Q: What does hybrid DFT (HSE06) give for trigonal Mg1 Pb5 Se3 Te3 in P3m1, no. 156 (keeping the Pb$_5$CdSe$_3$Te$_3$ lattice)?
A: The theoretical direct band gap is 1.100 eV.

Task: estimate the r2SCAN-L result for hexagonal B1 Ni2 in P6$_3$/mmc, no. 194.
Answer: ΔE$_f$ -0.1 eV per atom
Experimentally, B1 Ni2 (tetragonal, I4/mcm) has a formation enthalpy of -63.8 kJ/mol (298 K).